HSE06 (on a learned potential's structures, which DFT didn't relax again where its forces were small, with any size correction from that potential's own relaxations, and in HSE06's lattice) gives Ag₂GeS₃ [Cmc2₁, No. 36] a HSE06 migration energy for three-dimensional vacancy-mediated Ag diffusion of 0.369 eV.